DFT results

near-interface oxygen vacancy in a-ZrO2/a-SiO2 (2.0 Å into the amorphous ZrO2 from interface 2, at a site bonded to 3 Zr) was studied in HISS (remark: one site in one model; shallow levels aren't counted; a lower structure may be missing), where its stable charge with the Fermi level at the VBM of amorphous ZrO2 equals 2 e and its stable charge with the Fermi level at the CBM of amorphous ZrO2 equals 0.00 e.
Within r²SCAN, O interstitial near the amorphous ZrO2/amorphous Al2O3 interface (2.7 Å into the amorphous Al2O3 from interface 1, bonded to 1 Al + 1 O at charge +2, bonded to 2 Al + 1 Zr at charge -2) (remark: one site in one model; shallow levels aren't counted; its depth differs with its charge) is found to have a stable charge with the Fermi level at the VBM of amorphous ZrO2 of 2 e and a stable charge with the Fermi level at the CBM of amorphous ZrO2 of -2 e.